Calculated properties

With DFT-PBEsol, we obtain for rhombohedral Rh3PtCu3 (R3m) (with the lattice vectors of Co3PtCu3) a mean nearest-neighbour distance of 2.518 Å and a mean distance d_avg of the 12 nearest atoms from the Rh site of 2.550 Å.